We ran LAK on r²SCAN geometries on an O atom (bonded to 2 In and 2 Ga; 3.16 Å from the defect) at interstitial H (charge -1; as a hydroxyl; nearest metals Ga at 2.4 Å, Ga at 2.5 Å, Zn at 2.5 Å, Ga at 2.6 Å and In at 2.7 Å) in amorphous InGaZnO4 (cooled at 3 K/ps) (remark: such values missed their lab check; a learned potential made the glass; metals trap two of the electrons, and in HSE06 such forms are almost never as stable as charge +1; includes a lasting rearrangement of the glass) and found that its ¹⁷O quadrupolar coupling constant C_Q is 3.25 MHz.

When a C atom (in C4H10AlO4; bonded to 2 O and 2 C) of the adsorbed product of the step O-AlMe(OiPr)* + O3 → O-AlMe(OCMe2-OOOH)* (earlier: AlMe2(OiPr) monomer binds at O-H and loses Me as CH4) on (101)-oriented α-cristobalite SiO$_{2}$ with a single-silanol surface concentration of 4.9 × 10¹⁴ cm⁻² (coverage 0.61 × 10¹⁴ cm⁻²) is calculated with r²SCAN ΔSCF on r²SCAN+rVV10 geometries (remark: its lab check passed, but had no case like this; the product may have lower forms), the binding energy E$_{b}$ of the carbon 1s level with respect to the vacuum level of the surface without adsorbates (calibrated to one measured line) is 293.29 eV.

We ran DD-r²SCAN on cadmium on the hafnium site in monoclinic HfO$_{2}$ (space group P2$_{1}$/c) (μ$_{tot}$(q = +1) = 1 μB, μ$_{tot}$(q = 0) = 0 μB) (remark: the same atoms are lower as another defect) and found that its ε(1+/0) − E$_{v}$ is 1.12 eV and its E$_{c}$ − ε(1+/0) is 5.46 eV.

We ran r²SCAN+rVV10 on a shorted capacitor of wurtzite Al0.75Y0.25N (0001) between Si-ended CoSi2(111) electrodes (8 cation planes thick, ordered alloy with zigzag chains of the rarer cation, fluorite-type CoSi2 strained to fit the film, abrupt single-domain model, at the interface that the polarization points away from) (remark: not checked against measurements; an electrode reconstructed) and found that its 2D density of N(film)···Si(electrode) close contacts is 8.1 per nm², its smallest interatomic separation between film-side N and electrode-side Si is 1.76 angstrom, its average contact length d$_{avg}$ from nitrogen in the film to silicon in the electrode is 1.82 angstrom, its 2D density of N(film)···Co(electrode) close contacts is 2.7 per nm², its smallest interatomic separation between film-side N and electrode-side Co is 2.19 angstrom and its average contact length d$_{avg}$ from nitrogen in the film to cobalt in the electrode is 2.19 angstrom.

We ran LAK + Landauer transport on the P-doped Σ3 (112)[1-10] symmetric tilt grain boundary of fcc Ir (interstitial occupancy, solute areal density of 1.38×10¹⁴ cm⁻²) (remark: the same calculation in r2SCAN missed its lab check on pure metals' clean boundaries; may not be converged) and found that its additional specific resistance due to the solute is -0.064 fΩ m², its RA is 0.539 fΩ m², its average probability of electron reflection is 51.4 % and its G/A (Landauer) is 0.9533 ×10¹⁵ S/m².

We ran DFT-r2SCAN on N on Si's site next to N on Si's site in diamond cubic Si (space group Fd-3m) (charge 0, D3d symmetry, atom: one of the defect's two N, with 3 Si as neighbours) and found that its Einstein frequency along the stiffest axis (all other atoms fixed) is 615 cm^-1, its Einstein wavenumber along the intermediate principal axis (all other atoms fixed) is 614 cm^-1 and its ν̃_E (softest axis, all other atoms fixed) is 347 cm^-1.

We ran optB88-vdW//rev-vdW-DF2 on bond scission in CH$_{3}$NCH$_{2}$* yielding CH$_{3}$NCH* + H* on hexagonal MoSi$_{2}$(10-11) terminated by Si atoms (remark: not checked against measurements) and found that its reaction energy for separately adsorbed reactants and products is -0.13 eV.

When Ru (cell and coordinates from the r²SCAN meta-GGA) is calculated with DFT-PBEsol, the mean Fermi velocity v$_{F}$ is 7.31 ×10⁵ m/s.

We ran rev-vdW-DF2//r²SCAN+rVV10 on the reaction MoCl5 → MoCl4* + Cl* at a full inhibitor layer of (dimethylamino)trimethylsilane (bound by SiMe3(NMe2) + H* → SiC3H9* + C2H7N; 2.7 per nm²) on amorphous WO$_{3}$ surface bearing 4.1 OH groups per square nanometer, a model of the native oxide on W metal (1.46 nm² of surface per supercell) (remark: not checked against measurements; a surface atom is drawn up, over an unknown barrier; one patch of a glass that a learned potential made) and found that its ΔE$_{rxn}$ (separated reactants → adsorbed products) is -0.14 eV.

We ran DFT-r2SCAN on a Zn atom (bonded to 4 O; 3.67 Å from the defect) at an O vacancy holding two H (charge +2; as one H on metal and a hydroxyl; the missing O was bonded to 3 In; nearest metals In at 2.0 Å, In at 2.2 Å, In at 2.2 Å, Ga at 3.0 Å and Zn at 3.1 Å) in amorphous In-Ga-Zn-O (In:Ga:Zn = 4:2:3) (remark: such values missed their lab check; a learned potential made the glass) and found that its ⁶⁷Zn C_Q is -31.0 MHz and its EFG asymmetry parameter η is 0.66.

When an O atom (bonded to 1 In, 1 Ga and 1 Zn at 1.86 to 2.32 Å) in amorphous In-Ga-Zn-O (In:Ga:Zn = 1:3:2) (melt-quench model no. 2, without defects) is calculated with HSE06 on r²SCAN geometries (remark: such values missed their lab check; a learned potential made the glass), the ¹⁷O quadrupolar coupling constant C_Q is -2.64 MHz.

We ran rev-vdW-DF2 on the bond scission of adsorbed CH$_{3}$CH(CH$_{3}$)OH that gives CH$_{3}$CH(CH$_{3}$)O* and H* on molybdenum (110) and found that its d$_{TS}$(O-H), breaking bond is 1.18 angstrom, its ν‡ (magnitude of the imaginary frequency, fixed slab) is 1031 cm^-1, its total net Bader charge of the adsorbed species in the TS geometry is -0.37 e and its ZPE correction to the forward barrier is -0.18 eV.

We ran DFT (LDA) on zinc-blende-type AlN alloyed with Yb at a cation fraction of 4.17% (fully relaxed, single Al$_{46}$Yb$_{2}$N$_{48}$ SQS) (remark: not checked against measurements) and found that its lattice constant a is 4.373 angstrom.

When HNMe2 adsorbed on amorphous Si3N4 with 4.3 NH2 and 4.3 NH per nm² (adsorbed as the whole molecule, 0.86 per square nanometre) is calculated with HSE06-D3//r²SCAN+rVV10 (remark: not checked against measurements; one small patch, and a learned potential made the glass; the surface is metastable, as it has a lower form), the adsorption energy, defined as E(adsorbate/surface) − E(surface) − E(free adsorbate) is -0.79 eV.

When Si–N bond cleavage by H$_{3}$PO$_{4}$ together with H$_{3}$O⁺ in the silicon nitride cluster model SiF$_{3}$-N(SiH$_{3}$)$_{2}$ in aqueous solution (1 M pre-complexed etchant, +3 explicit H2O, associative route) is calculated with r²SCAN-D4/SMD//B3LYP-D4 (remark: this method missed its lab check), the Gibbs free energy of the reactant complex relative to the separated reactants at 25 °C is 27.5 kJ/mol, the relative Gibbs energy of TS1 (Si-O formation, 25 °C, separated reactants taken as zero) is 33.1 kJ/mol, the ΔG for forming the first intermediate, an adduct, from the separate reactants at 25 °C is 21.1 kJ/mol, the ΔG of TS2 vs. separated reactants (H transfer, 25 °C) is 28.4 kJ/mol, the relative free energy at 25 °C of the adduct formed as the second intermediate, with the sum of the isolated reactants set to zero is 11.7 kJ/mol and the Gibbs free energy of TS3 (Si-N bond cleavage) relative to the separated reactants at 25 °C is 24.2 kJ/mol.

When the gas-phase reaction TeMe2 + NH3 → TeMe(NH2) + CH4 is calculated with transition-state theory on ωB97M-V//PBE0-D3(BJ) (remark: not checked against measurements; the barrier from the reactants' complex may be much higher), the log10 of the pseudo-first-order rate coefficient (s⁻¹) at 200 °C under 100 Pa of the co-reactant is -28.6, the log10 of the pseudo-first-order rate coefficient (s⁻¹) at 300 °C under 100 Pa of the co-reactant is -23.1 and the log10 of the pseudo-first-order rate coefficient (s⁻¹) at 400 °C under 100 Pa of the co-reactant is -19.2.